{"formula": "HoNi2Si2", "sg": "I4/mmm", "xc": "DFT (r2SCAN)", "ħω_ph at 50% of cumulative ρ(77 K) [meV]": 15}
{"formula": "Pt6CuGa", "sg": "Fm-3m, No. 225", "xc": "PBEsol with spin–orbit coupling", "ħω_ph at 50% of cumulative ρ(77 K) [meV]": 10}
{"formula": "Ag3Sb", "sg": "Pmm2", "xc": "PBEsol with spin–orbit coupling", "ħω_ph at 50% of cumulative ρ(77 K) [meV]": 5.9}
{"formula": "BaPt5", "sg": "P6/mmm, No. 191", "xc": "DFT (r2SCAN)", "ħω_ph at 50% of cumulative ρ(77 K) [meV]": 9.9}
{"formula": "VGaAl2", "sg": "I4/mmm", "xc": "DFT (r2SCAN)", "ħω_ph at 50% of cumulative ρ(77 K) [meV]": 24}
{"formula": "ZrNb3C4", "sg": "R-3m, No. 166", "xc": "DFT (r2SCAN)", "ħω_ph at 50% of cumulative ρ(77 K) [meV]": 17}
{"formula": "BaNi2Ge", "sg": "Pmmn, No. 59", "xc": "DFT (r2SCAN)", "ħω_ph at 50% of cumulative ρ(77 K) [meV]": 12}
{"formula": "RhPtZn2", "sg": "Fm-3m, No. 225", "xc": "DFT (r2SCAN)", "ħω_ph at 50% of cumulative ρ(77 K) [meV]": 13}